At the optB88-vdW//rev-vdW-DF2 level, SiH<sub>2</sub>I<sub>2</sub>(a) → SiHI<sub>2</sub>(a) + H(a) on Si-terminated TaSi<sub>2</sub>(10-12) predosed to a coverage of 7.9 Br atoms/nm² (1.53 nm² cell) (remark: the same calculation in rev-vdW-DF2 missed its lab check on clean surfaces' barriers; the surface itself rearranges; the layer has a lower arrangement that the search missed; the layer rearranges into a higher form than its reference, and a lower one may exist; may include a further rebuilding of the surface; the barrier may be far too high, as the top wasn't joined to the reactant; no saddle, as the path falls straight to the products) shows a highest energy on the proposed pathway, referenced to products adsorbed on separate slabs of 1.72 eV.